At the PBEsol level, the band of the antisymmetric deformation of CH3 bonded to Si (6 modes per cell) at the reacting site before the step O-SiMe3* + WF6 → O-WF5* + SiMe3F (earlier: SiMe3(NMe2) binds at O-H and loses NMe2 as HNMe2) on hydroxylated α-cristobalite SiO2(101) (single silanols, 4.9 OH/nm²) (1.6 nm² supercell) (remark: not checked against measurements) shows an IR band intensity per simulation cell (electric field along the surface normal) of 12 km/mol.
According to RPBE//r2SCAN+rVV10, the etch step (*Si)2(*SiH)Si(NH2) + H2O(g) + H2O(g) → (*Si)2Si(NH2)(OH) + *SiH2 + H2O(g) (H2O breaking the Si-Si dimer bond, with a second H2O as the proton's relay) on (100)-oriented silicon (2×1 surface, 1 NH2 + 1 H on each dimer, all NH2 on one side of the dimer row) (1.18 nm² supercell) (remark: r2SCAN+rVV10 missed its lab check on barriers; the saddle may be that of another motion) has an activation barrier relative to the adsorbed reactants of 1.96 eV, an energy of the transition state with respect to the infinitely separated reactants of 1.60 eV and a reverse barrier from the adsorbed products of 1.98 eV.
At the HSE06 ΔSCF on r2SCAN+rVV10 geometries level, a Cl atom (bonded to Hf of the surface) of the adsorbed product of the step SiCl3* → SiCl2* + Cl* (earlier: Si2Cl6 dissociates at its bond to SiCl3; SiCl3 = trichlorosilyl) on bare, unpassivated (-111) surface of the monoclinic polymorph of HfO2 (adsorbed at a surface density of 0.76 × 10¹⁴ per cm²) (remark: its lab check passed, but had no case like this; the product may have lower forms) shows a Cl 2p3/2 BE (vs. E_vac of the adsorbate-free surface, one-point calibration to experiment) of 203.07 eV.
According to r2SCAN+rVV10, a single Co atom adsorbed on the Ir(111) surface at 1/4 ML C coverage (remark: the added element's arrangement is assumed) has a shortest distance to an C atom at the transition state of the lowest-barrier hop of 1.92 angstrom, an elevation above the unadsorbed surface's outermost atom at the activated state of the easiest hop of 1.21 angstrom, a q_Bader(TS), lowest-barrier hop of 0.74 e and a magnitude of the Hirshfeld atomic spin population N↑ − N↓ of the adatom at the easiest hop's saddle point of 2.14 μB.
At the r2SCAN on HSE06 geometries level, Cl on O's site next to Ga on Zr's site in monoclinic ZrO2 (P21/c) (charge +1, spin 1/2, on the O site with 3 Zr at a mean 2.09 Å, about C1 symmetry, nucleus: Zr with 7 O at 2.06 to 2.37 Å, 2.11 Å from the atom with the most spin) (remark: this charge is never the stable one; the isotropic part is numerically unsure by about 3 MHz; the isotropic part lacks core polarization; in a test radical the isotropic part was over 25% off the all-electron value) shows a ⁹¹Zr isotropic hyperfine coupling constant of 9.52 MHz.
According to TASK, oxygen vacancy (V_O) close to the interface between amorphous ZrO2 and amorphous Al2O3 (0.6 Å from interface 1 on the amorphous ZrO2 side) (remark: one site in one model; shallow levels aren't counted; a lower structure may be missing) has a most stable defect charge state with the Fermi energy at the amorphous ZrO2 valence-band edge of 2 e and a thermodynamically stable charge state for EF at the a-ZrO2 CBM of 0.00 e.
According to PBEsol, Re ad-cluster of 3 atoms on Mo(110) (lowest-energy geometry found, no chemical reaction with the support) (remark: the same calculation in r2SCAN+rVV10 missed its lab check) has an Eb = [n E_adatom/slab − E_cluster/slab − (n − 1) E_slab]/n of 0.23 eV, an energy to remove one atom from the cluster as an isolated adatom of 0.53 eV, an energy per atom relative to the bulk metal of 1.26 eV and an energy released per atom on forming the adsorbed cluster from free gas-phase atoms (positive if exothermic) of 7.53 eV.
According to r2SCAN, strontium substituting for gallium (Sr_Ga) in beta-gallium sesquioxide (gallium site having 6 oxygen neighbours, mean distance 2.00 Å, excess of spin-up over spin-down worth 1 μB at charge 0 and 0 μB at charge -1) (remark: the same atoms are lower as another defect; such values missed their lab check) has an effective harmonic phonon energy of the q = 0 potential energy curve in the 0/-1 configuration coordinate diagram of 22 meV, a reorganisation energy λ for q = -1, starting at the q = 0 equilibrium geometry of 1.03 eV, an electron–phonon coupling strength (Huang–Rhys factor) in charge state -1, from the geometry of charge state 0 of 25, an effective harmonic phonon energy of the q = -1 potential energy curve in the 0/-1 configuration coordinate diagram of 35 meV and a 0 K emission peak width (FWHM) for capture of a CBM electron by the 0 charge state of 0.59 eV.